DFT results

| crystal | space group | system | method | remark | result |
|---|---|---|---|---|---|
| Cd<sub>3</sub>Mn<sub>3</sub>Se<sub>4</sub>Te<sub>2</sub> | P3m1 | - | PBEsol+DMFT | not the ground state | highest long-lived on-site d-electron moment in the paramagnetic (PM) phase 4.835 Bohr magnetons; highest instantaneous on-site magnetic moment of the d electrons 4.852 Bohr magnetons |
| MnAgGa | P6<sub>3</sub>/mmc | - | PBEsol+DMFT | - | highest long-lived on-site d-electron moment in the paramagnetic (PM) phase 3.478 Bohr magnetons; highest instantaneous on-site magnetic moment of the d electrons 3.628 Bohr magnetons |
| copper chromium diselenide | R3m | at 10 GPa | PBEsol+DMFT | - | highest long-lived on-site d-electron moment in the paramagnetic (PM) phase 3.117 Bohr magnetons; highest instantaneous on-site magnetic moment of the d electrons 3.362 Bohr magnetons |
| Ti<sub>2</sub>VW | Fm-3m | - | PBEsol+DMFT | - | highest long-lived on-site d-electron moment in the paramagnetic (PM) phase 1.721 Bohr magnetons; highest instantaneous on-site magnetic moment of the d electrons 2.463 Bohr magnetons |
| Cu<sub>2</sub>GeS<sub>4</sub> | I-42m | - | PBEsol+DMFT | - | highest long-lived on-site d-electron moment in the paramagnetic (PM) phase 0.015 Bohr magnetons; highest instantaneous on-site magnetic moment of the d electrons 0.348 Bohr magnetons; quasiparticle mass enhancement 1.002 |
| Y<sub>4</sub>MnFeZn<sub>2</sub>C<sub>2</sub> | I4/mmm | - | PBEsol+DMFT | - | highest long-lived on-site d-electron moment in the paramagnetic (PM) phase 1.095 Bohr magnetons; highest instantaneous on-site magnetic moment of the d electrons 2.209 Bohr magnetons; quasiparticle mass enhancement 1.488 |
| Rh<sub>6</sub>Cu<sub>3</sub>SnSi<sub>2</sub> | Immm | - | PBEsol+DMFT | - | highest long-lived on-site d-electron moment in the paramagnetic (PM) phase 0.045 Bohr magnetons; highest instantaneous on-site magnetic moment of the d electrons 1.153 Bohr magnetons; quasiparticle mass enhancement 1.118 |
| Hf2Nb2C3N | Pmmm | - | PBEsol+DMFT | - | highest long-lived on-site d-electron moment in the paramagnetic (PM) phase 0.057 Bohr magnetons; highest instantaneous on-site magnetic moment of the d electrons 1.643 Bohr magnetons; quasiparticle mass enhancement 1.045 |
| V2Al5Zn | Cmmm | - | PBEsol+DMFT | - | highest long-lived on-site d-electron moment in the paramagnetic (PM) phase 0.389 Bohr magnetons; highest instantaneous on-site magnetic moment of the d electrons 1.932 Bohr magnetons; quasiparticle mass enhancement 1.379 |
| Ba<sub>2</sub>CuO<sub>4</sub> | I4/mmm | on the lattice of Ba2AgO4 | PBEsol+DMFT | - | highest long-lived on-site d-electron moment in the paramagnetic (PM) phase 0.000 Bohr magnetons; highest instantaneous on-site magnetic moment of the d electrons 0.866 Bohr magnetons; quasiparticle mass enhancement 1.056 |
| Zr<sub>3</sub>NiN | Cmcm | - | PBEsol+DMFT | - | highest long-lived on-site d-electron moment in the paramagnetic (PM) phase 0.045 Bohr magnetons; highest instantaneous on-site magnetic moment of the d electrons 1.057 Bohr magnetons; quasiparticle mass enhancement 1.069 |
| ZrIrPtNi | Pmmm | - | PBEsol+DMFT | - | highest long-lived on-site d-electron moment in the paramagnetic (PM) phase 0.220 Bohr magnetons; highest instantaneous on-site magnetic moment of the d electrons 1.049 Bohr magnetons; quasiparticle mass enhancement 1.406 |
| orthorhombic indium vanadate | - | - | PBEsol+DMFT | - | highest long-lived on-site d-electron moment in the paramagnetic (PM) phase 0.027 Bohr magnetons; highest instantaneous on-site magnetic moment of the d electrons 1.478 Bohr magnetons |
| NbSe2 | C2/m | - | PBEsol+DMFT | - | highest long-lived on-site d-electron moment in the paramagnetic (PM) phase 0.171 Bohr magnetons; highest instantaneous on-site magnetic moment of the d electrons 1.708 Bohr magnetons; quasiparticle mass enhancement 1.125 |
| ReVS₃Se | P3m1, #156 | - | PBEsol+DMFT | - | highest long-lived on-site d-electron moment in the paramagnetic (PM) phase 0.428 Bohr magnetons; highest instantaneous on-site magnetic moment of the d electrons 1.827 Bohr magnetons; quasiparticle mass enhancement 1.151 |
| ScNbAl4 | F-43m | - | PBEsol+DMFT | - | highest long-lived on-site d-electron moment in the paramagnetic (PM) phase 0.084 Bohr magnetons; highest instantaneous on-site magnetic moment of the d electrons 1.753 Bohr magnetons; quasiparticle mass enhancement 1.081 |